First-principles data

1T-titanium(IV) selenide (space group #164) by HSE06+SOC -> undoped Seebeck coefficient (300 K) -16 μV/K, undoped Seebeck coefficient (600 K) -17 μV/K, undoped Seebeck coefficient (900 K) -16 μV/K
CaMnO₆Te (space group #149), at 300 K by r2SCAN+U -> lattice thermal conductivity 13 W/(m K), isotopically pure lattice thermal conductivity 14 W/(m K), lattice thermal conductivity in 100 nm grains 8.3 W/(m K), lattice thermal diffusivity 5.5 mm²/s, isochoric heat capacity 2.40 MJ/(m³ K), heat capacity weighted anharmonic linewidth percent of frequency 0.78